DFT results

With HSE, we obtain for ZrSnS3Se in No. 156 a calculated electronic band gap of 1.23 eV.

With r²SCAN, we obtain for Ta5HfC3Si3 in Cm a calculated electronic band gap of 0.00 eV.

Calculations on Al6P5As in No. 6 with HSE yield a calculated electronic band gap of 2.09 eV.

Calculations on K5RbS6 in No. 38 (-3% (100) biaxial strain) with HSE06@PBE yield a calculated electronic band gap of 2.48 eV.

With GGA-PBEsol, we obtain for rhombohedral perovskite KNbO3 (under uniaxial strain of +1% in the [0001] direction) a calculated electronic band gap of 2.41 eV.

Calculations on InAlO3 in No. 8 (+0.8% (010) biaxial strain) with HSE06@PBE yield a calculated electronic band gap of 3.52 eV.

With GGA-PBE, we obtain for Ag5SnPbO6 in P312 (-1.5% uniaxial strain along [11-20]) a calculated electronic band gap of 0.00 eV.

With PBE0@PBE, we obtain for In2Ga2Se3Te in No. 156 (-1.6% (0001) biaxial strain) a calculated electronic band gap of 1.91 eV.

With GGA-PBE, we obtain for PtCd3Se3Te in P4/mmm a calculated electronic band gap of 0.00 eV.

Calculations on GaAl2B3N6 in No. 8 (under uniaxial strain of -3% in the [100] direction) with HSE06@PBE yield a calculated electronic band gap of 5.46 eV.

With LDA, we obtain for HfSiO4 in No. 113 (under 2.5 GPa pressure) a calculated electronic band gap of 3.05 eV. Experimentally, HfSiO4 (amorphous) at ambient pressure has a band gap of 6.0 eV.

Calculations on CdAl2Se2Te2 in No. 5 (-3% (001) biaxial strain) with HSE06@PBE yield a calculated electronic band gap of 2.21 eV.

With PW91, we obtain for InTaCl8 in No. 3 (fixed LuTaCl8 cell) a calculated electronic band gap of 2.16 eV.

Calculations on a 2D sheet of Hf2ZrSe6 (biaxial in-plane strain ε = -1.5%) with GGA-PBE yield a calculated electronic band gap of 0.22 eV.

Calculations on Cd2Sn2S3Se in No. 8 with LDA yield a calculated electronic band gap of 0.00 eV.

Calculations on MgCdZn4O6 in No. 10 (-0.8% (001) biaxial strain) with HSE06@PBE yield a calculated electronic band gap of 2.42 eV.

With HSE, we obtain for Cd8SSe4Te3 in P3m1 (+1% biaxial strain in the (0001) plane) a calculated electronic band gap of 0.88 eV.

Calculations on a sheet of GaSe with r²SCAN yield a calculated electronic band gap of 2.50 eV.

With HSE, we obtain for CdSeO3 in No. 62 a calculated electronic band gap of 4.75 eV.

With GGA-PBEsol, we obtain for InGaAsSb in No. 156 (+3% [0001]/[1-100] shear strain) (remark: doubtful: the gap is so narrow that the bands may be crossed or inverted) a calculated electronic band gap of 0.04 eV.

Calculations on GeSi7C8 in R3m (+0.8% biaxial strain in the (0001) plane) with GGA-PBE yield a calculated electronic band gap of 1.44 eV.

Calculations on cubic perovskite BaTiO3 (P = 4 GPa, initial space group I4/mcm) with HSEsol yield a calculated electronic band gap of 3.27 eV. In the lab, BaTiO3 (Pm-3m) at ambient pressure shows a band gap of 3.41 eV (thermal gap from high-temperature equilibrium conductivity (above 600 C), conductivity minimum vs PO2).

With GGA-PBEsol, we obtain for W3MoO12 in No. 75 (-1% (001) biaxial strain) a calculated electronic band gap of 0.77 eV.

Calculations on PbSi5N8 in No. 166 (+4.5% (0001) biaxial strain) with GGA-PBEsol yield a calculated electronic band gap of 0.71 eV.

With HSE06@PBE, we obtain for TlSe-type TlInTe2 a calculated electronic band gap of 0.59 eV. As measured, TlInTe2 (I4/mcm) has a band gap of 0.86 eV (indirect).

With GGA-PBE, we obtain for ScGeSbTe4 in No. 67 a calculated electronic band gap of 0.00 eV.

With HSE06@PBE, we obtain for BiIn3O6 in No. 146 a calculated electronic band gap of 2.69 eV.

With GGA-PBE, we obtain for Bi2Se3O10 in C2/c (-1.2% biaxial strain in the (001) plane) a calculated electronic band gap of 3.27 eV.

With HSE06@PBE, we obtain for CsAu3O2 in P-3m1 (-0.75% biaxial strain in the (10-10) plane) a calculated electronic band gap of 2.83 eV.

Calculations on Au2Cu2In3Sn in Pmm2 (+1% biaxial strain in the (001) plane, other dimensions held) with PW91 yield a calculated electronic band gap of 0.00 eV.

Calculations on GaN (-1.5% [0001] uniaxial strain, lateral dimensions fixed) with AM05 yield a calculated electronic band gap of 2.09 eV. In the lab, unstrained GaN (wurtzite, P63mc) shows a band gap of 3.45 eV (298 K).

With r²SCAN, we obtain for LaBi2FeO6 in No. 146 (under 15 GPa pressure) a calculated electronic band gap of 1.79 eV.